DFT results

Calculations on AgBaO2 in #123 with r2SCAN, from the optical spectrum yield a free-carrier plasma frequency ω_p of 4.26 eV. Calculations on KLiMgPSb in #129 with r2SCAN, from the optical spectrum yield a free-carrier plasma frequency ω_p of 4.86 eV. With r2SCAN, from the optical spectrum, we obtain for Hf3Te2 in #139 a free-carrier plasma frequency ω_p of 3.05 eV. Calculations on Ba3ScTe5 in #193 with r2SCAN+rVV10, from the optical spectrum yield a free-carrier plasma frequency ω_p of 2.64 eV. With PBEsol, from the optical spectrum, we obtain for LiSe2Zr in #141 (wavelength: 555, thickness: 200) a free-carrier plasma frequency ω_p of 3.90 eV. With r2SCAN+rVV10, from the optical spectrum, we obtain for AgMgNaPdSb2 in #160 a free-carrier plasma frequency ω_p of 5.24 eV. Calculations on Cs6O in Fd-3m (wavelength: 633, thickness: 10) with r2SCAN, from the optical spectrum yield a free-carrier plasma frequency ω_p of 1.47 eV. With r2SCAN, from the optical spectrum, we obtain for MnCo2Ga4 in P4/mmm a free-carrier plasma frequency ω_p of 1.95 eV. Calculations on LuNa2S2 in #164 with r2SCAN, from the optical spectrum yield a free-carrier plasma frequency ω_p of 2.47 eV. With PBEsol, from the optical spectrum, we obtain for InLi2Pt in #216 (wavelength: 633, thickness: 10) a free-carrier plasma frequency ω_p of 7.10 eV. With PBEsol, from the optical spectrum, we obtain for Au15Cu30K14 in #123 (wavelength: 633, thickness: 10) a free-carrier plasma frequency ω_p of 3.69 eV. Calculations on Bi3S2Te2 in #12 with r2SCAN+rVV10, from the optical spectrum yield a free-carrier plasma frequency ω_p of 2.97 eV. Calculations on PdSr3 in #62 with r2SCAN, from the optical spectrum yield a free-carrier plasma frequency ω_p of 1.96 eV. Calculations on CaCu6O8 in #225 with r2SCAN, from the optical spectrum yield a free-carrier plasma frequency ω_p of 1.46 eV. Calculations on Ir3Te8 in #10 with r2SCAN, from the optical spectrum yield a free-carrier plasma frequency ω_p of 2.37 eV. With r2SCAN+rVV10, from the optical spectrum, we obtain for N2NaSn2 in #166 a free-carrier plasma frequency ω_p of 3.44 eV. Calculations on Hf4Mo4OsTa3 in #160 (wavelength: 633, thickness: 10) with r2SCAN, from the optical spectrum yield a free-carrier plasma frequency ω_p of 3.54 eV. With r2SCAN, from the optical spectrum, we obtain for RhTe in P63/mmc a free-carrier plasma frequency ω_p of 5.81 eV. With r2SCAN, from the optical spectrum, we obtain for Y2Sc4SiS5 in Cmmm a free-carrier plasma frequency ω_p of 4.48 eV. With r2SCAN+rVV10, from the optical spectrum, we obtain for In2Mo3N6Zn in #160 a free-carrier plasma frequency ω_p of 3.16 eV. With r2SCAN, from the optical spectrum, we obtain for Ge2Li3Na3 in #193 a free-carrier plasma frequency ω_p of 4.28 eV. Calculations on AsTe3Y4 in #221 with r2SCAN, from the optical spectrum yield a free-carrier plasma frequency ω_p of 5.29 eV. With r2SCAN, from the optical spectrum, we obtain for α-BMo (wavelength: 1240, thickness: 10) a free-carrier plasma frequency ω_p of 5.55 eV. With r2SCAN, from the optical spectrum, we obtain for Mo3O6F2 in P2/m (wavelength: 555, thickness: 200) a free-carrier plasma frequency ω_p of 3.87 eV. Calculations on Cu8GeLi4Si3 in #221 with r2SCAN, from the optical spectrum yield a free-carrier plasma frequency ω_p of 7.36 eV. With r2SCAN, from the optical spectrum, we obtain for Ba5CaP3 in P31m a free-carrier plasma frequency ω_p of 1.82 eV. Calculations on AgIn4Zn in #125 with r2SCAN, from the optical spectrum yield a free-carrier plasma frequency ω_p of 7.88 eV. Calculations on BiF3Hg2O3Ta in #7 with r2SCAN+rVV10, from the optical spectrum yield a free-carrier plasma frequency ω_p of 3.33 eV. Calculations on Cu3GaS4 in #215 with r2SCAN, from the optical spectrum yield a free-carrier plasma frequency ω_p of 3.64 eV. Calculations on Ca2Cl2Te5Y4 in #166 with r2SCAN+rVV10, from the optical spectrum yield a free-carrier plasma frequency ω_p of 3.08 eV. With r2SCAN, from the optical spectrum, we obtain for Sm2RhAg in Fm-3m a free-carrier plasma frequency ω_p of 5.29 eV. With r2SCAN, from the optical spectrum, we obtain for BaLaTe3Th in #156 (wavelength: 633, thickness: 10) a free-carrier plasma frequency ω_p of 3.21 eV.